DFT results

Nb5Cu [P2/m] was studied in r2SCAN+SOC, where its volume equals 17.0 Å³/atom. UNi2As2 [P4/nmm] was studied in BEEF-vdW, where its density of states within about 0.2 eV of the Fermi level equals 1.286 states/eV per atom, its spin polarisation near the Fermi level equals 66.00 % and its largest spin moment on one atom equals 2.238 μB. Within PBEsol, GaAl3AsPSb2 [Cm] is found to have a Vickers hardness (empirical estimate) of 5.302 GPa, a longitudinal speed of sound in a polycrystal of 5.161 km/s, a transverse speed of sound in a polycrystal of 2.913 km/s and an elastic Debye temperature of 329.5 K. Within HSE06, La6IrRhO14 [C2/m] is found to have a largest spin moment on one atom of 1.387 μB.